Na<sub>3</sub>SbO (Cmc2<sub>1</sub>, No. 36) by HSE06 => computed bandgap 1.42 eV
MoSeCl (F-43m, No. 216) by r2SCAN => E<sub>f</sub> -0.90 eV atom⁻¹